First-principles data

## MgWCo4Ga2 (P4/mmm)
PBEsol results
optical reflectivity at a wavelength of 589 nm: 47.68 %
193 nm refractive index: 1.957
imaginary part of the refractive index at 193 nm: 2.224

## Sr<sub>2</sub>NiPdSe<sub>4</sub> (#12)
MVS results
remark: doubtful: the gap is so narrow that the bands may be crossed or inverted
computed E<sub>g</sub>^dir: 0.096 eV

## C<sub>8</sub>H<sub>6</sub>S<sub>2</sub> (#14), +0.75% uniaxial strain along [001]
SCC-DFTB+LJ (tight binding) results
computed E<sub>g</sub>^dir: 2.730 eV

## Tl<sub>2</sub>AgSb (#38), at 0.5 GPa
r²SCAN results
cell volume per atom: 28.7 Å3/atom